## ordered Zr0.5Ti1.5N2O (#38)
MACE-MPA-0 (machine-learned potential) results
polycrystalline shear wave velocity: 3.143 km/s
elastic-constant Debye temperature T_D: 425.5 K

## SrCaAu2Zn (#44)
PBEsol results
volume per atom: 23.8 Å^3/atom